Calculated properties

compound, symmetry, theory, theoretical VBM–CBM gap [eV]
LiNbO3-type lithium osmate, -, HSE06, 1.67
Sr6Bi2Al12O27, No. 146, HSE06, 4.76
Ba2PoO5, C2/c, HSE06, 2.73
Li8N2Se, No. 109, HSE06, 3.00